{"formula": "NiCuTe", "sg": "F-43m", "case": "at 15 GPa", "xc": "DFT-LDA", "lowest optical phonon at the zone centre (negative if imaginary) [cm⁻¹]": 167.8}
{"formula": "B5P3AsSb", "sg": "R3m, rhombohedral", "xc": "PET-OMat-S (machine-learned potential)", "remark": "without LO-TO splitting", "highest zone-center phonon [cm-1]": 779}
{"formula": "PdFe4Hf", "sg": "F-43m, cubic", "case": "[110]–[001] shear strain: +2.25%", "xc": "DFT (PBEsol)", "lowest optical phonon at the zone centre (negative if imaginary) [cm⁻¹]": 136.0}
{"formula": "MgRh5", "sg": "P-62m", "xc": "DFT-LDA", "volume [Å³/atom]": 13.6}
{"formula": "CuCd2Ti6", "sg": "Fmmm, orthorhombic", "xc": "HSE06 hybrid DFT", "volume [Å³/atom]": 17.4}
{"formula": "Ru2SrGeAs", "sg": "I4mm, tetragonal", "xc": "r2SCAN+SOC", "density of states within about 0.4 eV of the Fermi level [states/eV per atom]": 0.468}
{"formula": "KTlPbI4", "sg": "Cm", "xc": "DFT (PBEsol)", "shear modulus (Hill average) [GPa]": 6.71, "Young's modulus (Hill average) [GPa]": 17.03, "highest zone-centre vibration of the computed cell [cm⁻¹]": 106.8, "energy of mixing from Tl2PbI4 and K2PbI4 in the C2/m structure [meV/atom]": 0.084, "Poisson's ratio (Hill average)": 0.269, "longitudinal speed of sound in a polycrystal [km/s]": 1.972}
{"formula": "ZnMoB4", "sg": "Immm, orthorhombic", "xc": "PET-OMat-S (machine-learned potential)", "bulk modulus [GPa]": 234}
{"formula": "KRbBi2S4", "sg": "C2", "xc": "HSE06 hybrid DFT", "lowest optical phonon at the zone centre (negative if imaginary) [cm⁻¹]": 47.88}
{"formula": "Rh2Cl2IBr3", "sg": "P1, triclinic", "xc": "DFT-LDA", "remark": "doubtful: it includes the strain energy of another functional's geometry", "formation energy [eV/atom]": -0.77}
{"formula": "PtRh2W3", "sg": "P4/mmm, tetragonal", "xc": "HSE06 hybrid DFT", "elastic constant C33 [GPa]": 566.8, "elastic constant C44 [GPa]": 213.1, "Poisson's ratio (Hill average)": 0.265, "longitudinal speed of sound in a polycrystal [km/s]": 5.664, "transverse speed of sound in a polycrystal [km/s]": 3.202, "elastic Debye temperature [K]": 433.0}
{"formula": "Na2TaNbO6", "sg": "Imm2", "xc": "HSE06 hybrid DFT", "calculated band gap [eV]": 3.67}